Computed values

According to PET-OMat-S (machine-learned potential), monoclinic CoFeNiPt [P2/m] (+2% biaxial strain in the (100) plane, other dimensions held) has an E$_{strained}$ − E$_{unstrained}$ of 13.39 meV/atom and an average in-plane stress (tensile positive) of 8.228 GPa.